Q: What does RPA+ on r²SCAN's orbitals give for interstitial sodium diffusion in Al2 O3 (corundum, 1+ charge state) (remark: this method missed its lab check)?
A: The hopping barrier within the (0 0 1) plane is 2.80 eV.

Task: estimate the r²SCAN result for interstitial tungsten diffusion in As1 B1 (zinc-blende, neutral charge state) (remark: In r2SCAN the search met a form with two or more host atoms on other elements' sites, 2.8 eV under the path's top; this method missed its lab check).
Answer: 3D migration barrier 3.42 eV

Q: What does r²SCAN on a learned potential's paths give for Au migration by the vacancy mechanism in B2 AuZn [Pm-3m] (path: the easiest)?
A: The migration energy ΔEm is 0.67 eV.

Task: estimate the HSE result for interstitial nickel diffusion in Si (neutral charge state).
Answer: 3D migration barrier 0.14 eV

Task: estimate the HSE result for Br migration by the interstitial mechanism in SiGe (ordered zinc-blende, charge -1) (remark: not checked against measurements).
Answer: 3D migration barrier 1.40 eV

Q: What does r²SCAN on a learned potential's paths give for Sc migration by the interstitial mechanism in BiScS3 [R3c] (charge: 3, path: the easiest)?
A: The migration energy ΔEm is 1.81 eV.

Q: What does CCSD(T) embedded in RPA+ give for Ge migration by the interstitial mechanism in ZnTe (zinc-blende, charge 0) (remark: The lowest form's or the saddle's largest moves, in the smaller cell and then in HSE06, add up to over 0.8 Å, so HSE06's value is less sure; this method missed its lab check)?
A: The 3D migration barrier is 0.46 eV.

Task: estimate the RPA+ on r²SCAN's orbitals result for the sulfur–vacancy pair moving on the phosphorus sublattice in In1 P1 (2+ charge state) (remark: The guest and the vacancy have formal charges of one sign, so they may repel, and be kept together only by the definition; this method missed its lab check).
Answer: 3D migration barrier 2.30 eV

Task: estimate the RPA+ on r²SCAN's orbitals result for Br migration by the interstitial mechanism in BN (zinc-blende, charge +1) (remark: this method missed its lab check).
Answer: 3D migration barrier 5.57 eV

Task: estimate the r²SCAN result for interstitial aluminum diffusion in Hf1 O4 Si1 (zircon-type, 3+ charge state) (remark: this method missed its lab check).
Answer: energy barrier to migration along [0 0 1] 0.55 eV

Q: What does HSE give for Ru migration by the interstitial mechanism in SnO [P4/nmm] (tetragonal, charge +1, unpaired electrons: 1) (remark: The search reached its limit of time before it had tried every likely hop, so a lower path is likelier than usual)?
A: The barrier to migration along the (0 0 1) plane is 0.91 eV.

Task: estimate the HSE result for the beryllium–vacancy pair moving on the cadmium sublattice in Cd1 Te1 (2- charge state) (remark: The lowest form's or the saddle's largest moves, in the smaller cell and then in HSE06, add up to over 0.8 Å, so HSE06's value is less sure).
Answer: 3D migration barrier 1.51 eV and highest TS energy among impurity hops 1.51 eV

Task: estimate the HSE result for interstitial zinc diffusion in In2 O3 (bixbyite, 2+ charge state) (remark: this method missed its lab check).
Answer: 3D migration barrier 0.43 eV

Task: estimate the r²SCAN result for B migration by the interstitial mechanism in ZrO2 (monoclinic, charge +3) (remark: this method missed its lab check).
Answer: energy barrier to migration along [0 0 1] 0.60 eV

Task: estimate the r²SCAN result for the boron–vacancy pair moving on the silicon sublattice in C1 Si1 (4H, 2- charge state, unpaired electrons: 3) (remark: this method missed its lab check).
Answer: hopping barrier within the (0 0 1) plane 3.39 eV

Task: estimate the RPA+ on r²SCAN's orbitals result for interstitial copper diffusion in Ga1 N1 (1+ charge state) (remark: this method missed its lab check).
Answer: hopping barrier within the (0 0 1) plane 0.78 eV

Q: What does RPA+ on r²SCAN's orbitals give for interstitial zinc diffusion in F3 Y1 (orthorhombic, neutral charge state) (remark: this method missed its lab check)?
A: The energy barrier to migration along [0 1 0] is 0.38 eV.

Task: estimate the r²SCAN result for Cl migration by the interstitial mechanism in Y2O3 (bixbyite, charge -1) (remark: this method missed its lab check).
Answer: 3D migration barrier 1.96 eV

Q: What does RPA+ on HSE06's orbitals give for interstitial nickel diffusion in Hf1 O2 (monoclinic, 2+ charge state) (remark: At the highest saddle the closed shell isn't the lowest electronic state; If the spin changes on the way, to 2 unpaired electrons, the barrier in r2SCAN could be as low as 3.27 eV; If the spin changes on the way, to 2 unpaired electrons, the barrier in HSE06 could be as low as 3.10 eV; this method missed its lab check)?
A: The hopping barrier within the (1 0 0) plane is 3.99 eV.

Q: What does r²SCAN give for Sn migration by the vacancy mechanism in AlAs (zinc-blende, on Al's site, paired with a vacancy of Al, charge -2) (remark: this method missed its lab check)?
A: The 3D migration barrier is 1.97 eV.

Q: What does RPA+ on r²SCAN's orbitals give for Cl migration by the interstitial mechanism in Ga2O3 (β-phase, charge -1) (remark: this method missed its lab check)?
A: The energy barrier to migration along [0 1 0] is 0.24 eV.

Task: estimate the r²SCAN on a learned potential's paths result for V_Ba migration in triclinic Ba1 O12 Sc2 Se4 [P-1] (ion charge: 2, path: the easiest).
Answer: migration energy ΔEm 0.92 eV

Task: estimate the r²SCAN on a learned potential's paths result for interstitial zinc diffusion in tetragonal Be1 S4 Zn3 [I-42m] (ion charge: 2, path: the easiest).
Answer: migration energy ΔEm 0.63 eV

Q: What does r²SCAN give for interstitial silver diffusion in tetragonal O2 Ti1 [P42/mnm] (rutile, 1+ charge state)?
A: The migration energy (Em) parallel to [0 0 1] is 0.48 eV and the upper-bound estimate of the three-dimensional migration energy barrier is 1.16 eV.

Task: estimate the r²SCAN result for N migration by the vacancy mechanism in GaAs [F-43m] (zinc-blende, on As's site, paired with a vacancy of As, charge -1) (remark: The lowest form's or the saddle's largest moves, in the smaller cell and then in HSE06, add up to over 0.8 Å, so HSE06's value is less sure).
Answer: 3D migration barrier 2.15 eV and highest TS energy among impurity hops 2.11 eV

Task: estimate the HSE result for interstitial aluminum diffusion in cubic S1 Zn1 [F-43m] (zinc-blende, 3+ charge state) (remark: In r2SCAN a form with the displaced host atom further from the guest, or the host further rearranged, lies up to 0.3 eV below the lowest compact form).
Answer: 3D migration barrier 1.72 eV

Q: What does HSE give for H migration by the interstitial mechanism in WS2 [P63/mmc] (bulk 2H, charge +1)?
A: The barrier to migration along the (0 0 1) plane is 0.29 eV.

Q: What does RPA+ on HSE06's orbitals give for interstitial sodium diffusion in Ge1 O2 (rutile, 1+ charge state) (remark: this method missed its lab check)?
A: The energy barrier to migration along [0 0 1] is 0.22 eV.

Q: What does HSE06 on a learned potential's paths give for interstitial chlorine diffusion in tetragonal Cl4 K2 Pt1 [P4/mmm] (ion charge: -1, path: the easiest)?
A: The migration energy ΔEm is 0.96 eV.

Q: What does CCSD(T) embedded in RPA+ give for interstitial palladium diffusion in N4 Si3 (β-phase, neutral charge state) (remark: this method missed its lab check)?
A: The energy barrier to migration along [0 0 1] is 0.22 eV.

Q: What does RPA+ on r²SCAN's orbitals give for interstitial magnesium diffusion in O1 Zn1 (2+ charge state) (remark: this method missed its lab check)?
A: The hopping barrier within the (0 0 1) plane is 1.01 eV.

Q: What does r²SCAN give for interstitial ruthenium diffusion in Se1 Zn1 (2+ charge state) (remark: The program warned of excitonic_instability at the lowest form or on the highest hop, so an electronic state may not be the lowest; At the highest saddle the closed shell isn't the lowest electronic state; If the spin changes on the way, to 2 unpaired electrons, the barrier in r2SCAN in the smaller cell could be as low as 1.50 eV; If the spin changes on the way, to 4 unpaired electrons, the barrier in r2SCAN could be as low as 1.34 eV)?
A: The 3D migration barrier is 2.13 eV.